{"compound": "TiMoAl6", "space_group": "P4/mmm", "method": "DFT (r2SCAN)", "remark": "metallic, and in good metals electrons carry most of the heat", "K/G": 1.26, "P-wave velocity VP [km/s]": 8.09, "transverse sound velocity [km/s]": 5.02, "average sound velocity [km/s]": 5.54, "Debye temperature (ΘD) [K]": 666, "κ_min [W/m·K]": 1.6}